Calculated properties

| crystal | case | method | remark | result |
|---|---|---|---|---|
| free-standing Hf0.5Zr0.5O2 slab (parent phase: polar orthorhombic Pca21, orientation: (010), cation layers: 6) | unpassivated surfaces, +3% equibiaxial strain, polar direction c, Hf and Zr ordered in alternate layers | one-shot HSE06 on r2SCAN+rVV10 orbitals and geometries | not checked against measurements; the k-mesh can miss a band edge | electron affinity (from the bulk band edge, mean of both faces) 2.99 eV |
| a free-standing (010) film of 6 cation layers cut from polar orthorhombic (Pca21) ZrO2 | polar axis c, with 2 NH3 taken up on each face per 27 Å² cell | one-shot HSE06 on r2SCAN+rVV10 orbitals and geometries | not checked against measurements; sensitive to the arrangement of H; the k-mesh can miss a band edge | electron affinity (from the bulk band edge, mean of both faces) 0.47 eV |
| free-standing HfO2 slab (parent phase: polar orthorhombic Pca21, orientation: (011), cation layers: 8) | c-axis polarization, per 37 Å² cell: 1 extra F⁻ on the positive side, 1 F in place of O on the negative side | r2SCAN+rVV10 | not checked against measurements; the k-mesh can miss a band edge | electron affinity (from the bulk band edge, polarization's positive face) 3.73 eV; electron affinity (from the bulk band edge, polarization's negative face) 1.65 eV |